DFT results

Compound & Space group & System & Functional & Remark & Theoretical maximum bandgap in the neighbourhood of the Fermi energy [eV] & Theoretical ε(lowest unoccupied) − ε(highest occupied) [eV] \\
\hline
Na2Li2RuO4 & C2/m & Hg substituting for Li, 1 in 6 & r2SCAN+rVV10 & not the ground state & 0.304 & 0.177 \\
Ag$_2$AlF$_7$Zn weberite & - & point defect Cd$_{Ag}$ (8-fold site), site fraction 1/8 & HSE06 & - & 3.308 & 0.000 \\